First-principles data

ordered Ga0.5Al0.5P (space group #156), under uniaxial strain of -0.75% in the [11-20] direction
functional: GFN1-xTB (tight binding)
total energy per atom referenced to zero strain: 0.388 meV atom⁻¹
uniaxial stress (+ tensile, − compressive): -0.773 GPa

Ga3As2Sb (space group #119)
functional: PET-MAD-S 1.6 (machine-learned potential)
B0: 58 GPa

ordered Ba0.5Ca0.5TiO3 (space group #38)
functional: GGA-PBEsol
remark: doubtful
hole effective mass (harmonic mean over directions): 1.264 m_e

ordered Mg1.5Zn1.5Al2N4 (space group #5), +3% strain along [010], no Poisson relaxation
functional: LDA
calculated band gap: 1.71 eV